First-principles data

[r2SCAN ΔSCF on r2SCAN+rVV10 geometries] clean (110) surface of molybdenum, F atom (in CF; bonded to C) of reacted CF2 (split into CF (on Mo) and F (on Mo)), 0.89 nm⁻² coverage (remark: not checked against measurements; other products may be lower): F 1s core-electron binding energy shift (ΔCEBE) relative to F bound to C in an isolated CF2 molecule once the adsorbate-free substrate's work function is added = -5.70 eV, initial-state contribution to the F 1s core-level shift relative to F bonded to C in gas-phase CF2, with the work function of the adsorbate-free surface added = -1.75 eV, F 1s BE shift due to final-state effects, referenced to F bound to C in CF2 vapor (WF of the adsorbate-free surface added to the BE) = -3.95 eV
[r2SCAN ΔSCF on r2SCAN+rVV10 geometries] hydrogen-passivated Si(100)-2×1 surface with a single H on every dimer atom, F atom (in FN; bonded to N) of reacted NF3 (split into FN (on Si) and 2 × F (on Si)), 0.85 nm⁻² coverage (remark: not checked against measurements; other products may be lower; less sure, as electrons probably drifted into a level that the hole pulls down): F 1s binding energy minus that of F bonded to N in gaseous NF3 = -5.08 eV, final-state contribution to the F 1s core-level shift relative to F bonded to N in gas-phase NF3 = -3.55 eV
[HSE06 ΔSCF on r2SCAN+rVV10 geometries] clean α-Al2O3(0001), F atom (in CF; bonded to C) of reacted CF2 (split into CF (on Al and O) and F (on Al)), 0.73 nm⁻² coverage (remark: not checked against measurements; other products may be lower): F 1s binding energy minus that of F bonded to C in gaseous CF2 = -2.74 eV
[PBEsol ΔSCF on r2SCAN+rVV10 geometries] α-cristobalite SiO2(101) surface with 4.9 single silanol groups per nm², F atom (in CF2O; bonded to C; one of 2 alike) of reacted COF2 (turned into CHF2O2 (with OH from the slab, on Si)), 0.61 nm⁻² coverage (remark: not checked against measurements; other products may be lower): F 1s binding energy minus that of F bonded to C in gaseous COF2 = -2.57 eV
[RPBE ΔSCF on r2SCAN+rVV10 geometries] Ru(0001)-(2×2) with 0.25 ML of O in hcp sites, F atom (in a molecule with no bond to the surface; bonded to Cl; F-Cl 1.67 Å) of intact adsorbed ClF3, 0.99 nm⁻² coverage (remark: not checked against measurements; partly dissociated, with a bond stretched by over 18%; at best metastable, as a reacted form is lower; a charge-transfer final state, so the main line may lie higher): F 1s CLS w.r.t. Cl-bound F in ClF3(g) (heavy-neighbour distance 1.71 Å, adsorbate-free surface WF added) = -3.61 eV
[PBEsol ΔSCF on r2SCAN+rVV10 geometries] hydroxylated (-111) face of monoclinic-phase HfO2 bearing 2.3 terminal and 2.3 bridging OH groups per square nanometer, F atom (in F5Mo; bonded to Mo, and to Hf of the surface; one of 3 alike) of the adsorbed product of the step O-H* + MoF6 → O-MoF5* + HF, 0.76 nm⁻² coverage (remark: not checked against measurements; the product may have lower forms): F 1s binding energy minus that of F bonded to Mo in gaseous MoF6 = -3.18 eV
[r2SCAN ΔSCF on r2SCAN+rVV10 geometries] bare RuAl(110), F atom (in F3S; bonded to S; one of 3 alike) of reacted SF6 (split into F3S (on Ru), 2 × F (on Al and Ru) and F (on Al)), coverage 1.00 per nm² (remark: not checked against measurements; other products may be lower): F 1s core-electron binding energy shift (ΔCEBE) relative to F bound to S in an isolated SF6 molecule once the adsorbate-free substrate's work function is added = -4.18 eV, initial-state contribution to the F 1s core-level shift relative to F bonded to S in gas-phase SF6, with the work function of the adsorbate-free surface added = -0.56 eV, F 1s BE shift due to final-state effects, referenced to F bound to S in SF6 vapor (WF of the adsorbate-free surface added to the BE) = -3.62 eV
[RPBE ΔSCF on r2SCAN+rVV10 geometries] bare, unpassivated NiSi(010) (space group No. 62, Pnma setting, b shortest), F atom (in C2F3O; bonded to C; one of 3 alike) of reacted CF3COOH (split into OH (on Si) and C2F3O (on Ni and Si)), 0.89 nm⁻² coverage (remark: not checked against measurements; the thin slab distorts; the surface is metastable, as it has a lower form; other products may be lower): F 1s core-electron binding energy shift (ΔCEBE) relative to F bound to C in an isolated CF3COOH molecule once the adsorbate-free substrate's work function is added = -3.12 eV
[RPBE ΔSCF on r2SCAN+rVV10 geometries] clean (111) surface of iridium, F atom (bonded to Ir of the surface) of reacted SF4 (split into F3S (on Ir) and F (on Ir)), 0.98 nm⁻² coverage (remark: not checked against measurements; other products may be lower): F 1s BE shift (adsorbate-free surface's work function added, ref. average of the inequivalent S-bonded F atoms in SF4 gas) = -6.53 eV
[PBEsol ΔSCF on r2SCAN+rVV10 geometries] ZrO2(-111) (monoclinic, clean surface), F atom (in C5HF6O2; bonded to C; one of 6 alike) of reacted hexafluoroacetylacetone (enol) (split into C5HF6O2 (on Zr) and H (on O)), 0.75 nm⁻² coverage (remark: not checked against measurements; other products may be lower): F 1s binding energy shift relative to F bonded to C in gas-phase hexafluoroacetylacetone (1.34 Å from its heavy neighbor) = -1.42 eV